Simulation summary

| Formula | Functional | Longitudinal acoustic velocity (polycrystalline average) [km/s] | Polycrystalline shear wave velocity [km/s] | Debye temperature Θ$_{D}$ from the average sound velocity [K] | experiment |
|---|---|---|---|---|---|
| coloradoite (mercuric telluride) | DFT-PBEsol | 2.779 | 1.337 | 137.4 | longitudinal speed of sound = 2.76 km/s (298 K), Debye temperature = 142 K (sphalerite, 0 K) |
| antifluorite disodium oxide | DFT-PBE | 6.071 | 3.607 | 486.8 | - |